Simulation summary

Q: What does r2SCAN give for Be2Mg4Te3Se2S (No. 8)?
A: The ΔH_f is -1.01 eV atom⁻¹.

Task: estimate the HSEsol result for Sc2TiZn3(110) surface (No. 123) (4.6-Å-thick slab).
Answer: workfunction 4.02 eV

Q: What does HSE06 give for Ni3Cu2Ga(100) surface (No. 65) (3.7-Å-thick slab)?
A: The workfunction is 4.75 eV.

Q: What does r2SCAN+D3(BJ) give for In2AlGa5Te4S4 (No. 8)?
A: The ΔH_f is -0.54 eV atom⁻¹.

Task: estimate the PBEsol result for a Cd_Mn center (next to 4 Br and 2 S) in MnBiS2Br (No. 12) (1-in-6 replacement) (remark: not the ground state).
Answer: net spin magnetization integrated over the cell 25 μB and maximum atom-resolved spin moment 4.351 μB

Task: estimate the r2SCAN result for CuSn2(311) surface (No. 225) (9.6-Å-thick slab).
Answer: workfunction 4.23 eV

Q: What does r2SCAN give for a Ga_Sn center (8-fold site) in Rh5Sn3 (No. 65) (1-in-12 replacement)?
A: The lattice parameter a is 7.306 Å, the b-axis lattice constant is 8.387 Å, the c lattice constant is 4.117 Å, the mean distance between the dopant and its 8 nearest neighbours is 2.643 Å and the change in average atomic volume is -1.260 %.

Task: estimate the PBEsol result for CuZrP2 (No. 129).
Answer: V/N 14.6 Å³ per atom

Q: What does r2SCAN give for Cu2ZnI4(101) surface (No. 121) (21.3-Å-thick slab)?
A: The E_vac − E_VBM is 5.40 eV.

Task: estimate the HSE06 result for a C_O center (next to 4 Ca) in cubic pyrochlore Ca2Ta2O7 (1-in-28 replacement).
Answer: theoretical widest gap in the density of states around E_F 1.478 eV, theoretical energy separation between the highest filled and lowest empty states 1.478 eV and net spin magnetization integrated over the cell 2 μB

Q: What does vdW-DF2 give for a neutral P vacancy in La3P2 (R-3m) (35-atom cell, P-rich) (remark: doubtful: it includes the strain energy of another functional's geometry)?
A: The E_f is 3.73 eV.

Task: estimate the r2SCAN result for a neutral Sr_i center in SrAu2ZnGa (No. 119) (25-site supercell).
Answer: electronic density of states near the Fermi level (within about 0.4 eV) 0.371 states/eV per atom

Task: estimate the PBEsol result for a Hf_Sc center in ScCu6Si2 (No. 123) (1-in-4 replacement).
Answer: substitutional energy 0.31 eV

Task: estimate the PET-OMat-S (machine-learned potential) result for a neutral Va_Sn center in zinc-blende SnC (C-rich environment, 32 atoms per supercell).
Answer: E_f 7.63 eV

Q: What does PET-MAD-S 1.6 (machine-learned potential) give for RuBiAs(010) surface (No. 14) (9.7-Å-thick slab)?
A: The γ_surf is 1.11 J/m2.

Task: estimate the rVV10 result for Pd6TeSe7 (Cm).
Answer: electronic density of states near the Fermi level (within about 0.4 eV) 0.480 states/eV per atom and enthalpy of mixing ΔH_mix from the R-3m end members Pd3Te4 and Pd3Se4 4.304 meV/atom

Task: estimate the r2SCAN+D3(BJ) result for an As_Ge center in La2GeI2 (No. 166) (1-in-7 replacement) (remark: doubtful).
Answer: substitutional energy -1.85 eV

Q: What does LDA give for an ultrathin sheet of GeS (No. 186) (1L)?
A: The ΔH_f is -0.19 eV atom⁻¹.

Task: estimate the BLYP result for La2Ir4GaSi3 (No. 115).
Answer: electronic density of states near the Fermi level (within about 0.4 eV) 0.559 states/eV per atom

Task: estimate the SevenNet-0 (machine-learned potential) result for a neutral Va_Rh center in Rh2PtNiAl4 (No. 166) (pure-element reservoirs, 32-atom supercell).
Answer: E_f 1.62 eV

Task: estimate the r2SCAN result for a Pt_Ir center (13-fold site) in Ti5MnIr6 (No. 71) (1-in-12 replacement).
Answer: electronic density of states near the Fermi level (within about 0.4 eV) 0.614 states/eV per atom, electron spin polarization in an energy window around E_F -13.74 %, net spin magnetization integrated over the cell 5.79 μB and maximum atom-resolved spin moment 3.875 μB

Task: estimate the r2SCAN result for a Mn_Ge center in beta-MoGe2 (1-in-18 replacement).
Answer: electronic density of states near the Fermi level (within about 0.4 eV) 0.283 states/eV per atom, electron spin polarization in an energy window around E_F 26.13 %, net spin magnetization integrated over the cell 3.606 μB and maximum atom-resolved spin moment 3.958 μB

Q: What does vdW-DF-cx give for Ir8AgPtCu2 (No. 44)?
A: The theoretical bandgap is 0.00 eV.

Q: What does r2SCAN give for Ir4Rh5Ni (No. 123)?
A: The V/N is 13.6 Å³ per atom.

Task: estimate the optB88-vdW result for As substituting for Te in AgCu2SbTe4 (I-42m) (1 in 20) (remark: doubtful: it includes the strain energy of another functional's geometry).
Answer: substitutional energy 0.45 eV

Task: estimate the LDA result for P substituting for S in Li6S2Se (C2/m) (1 in 8) (remark: doubtful: it includes the strain energy of another functional's geometry).
Answer: substitutional energy 3.78 eV

Q: What does r2SCAN give for a neutral Va_Na center (site 2 of 2) in KNa2YI6 (No. 146) (30-site supercell)?
A: The net spin magnetization integrated over the cell is 1 μB and the maximum atom-resolved spin moment is 0.088 μB.

Task: estimate the PET-OMat-S (machine-learned potential) result for Zn3Cd3S2SeTe3 (No. 8).
Answer: transverse sound velocity v_t of the polycrystalline aggregate 1.933 km s⁻¹ and Debye temperature from elastic constants 211.3 K

Task: estimate the SCAN+rVV10 result for MgPb4Se5 (No. 12) (remark: doubtful: it includes the strain energy of another functional's geometry).
Answer: ΔH_f -0.71 eV atom⁻¹

Task: estimate the PBEsol result for the (110) surface of Ca2RuRhO6 (C2/m) (8.9 Å film) (remark: doubtful).
Answer: electronic density of states near the Fermi level (within about 0.2 eV) 0.504 states/eV per atom, electron spin polarization in an energy window around E_F -0.46 % and maximum atom-resolved spin moment 0.535 μB

Q: What does PBEsol give for an Au_Sn center in Ca2SnO4 (No. 55) (1-in-4 replacement)?
A: The net spin magnetization integrated over the cell is 1 μB and the maximum atom-resolved spin moment is 0.318 μB.

Q: What does vdW-DF-C09 give for an ultrathin sheet of HfZrSSe3?
A: The theoretical widest gap in the density of states around E_F is 0.735 eV and the theoretical energy separation between the highest filled and lowest empty states is 0.735 eV.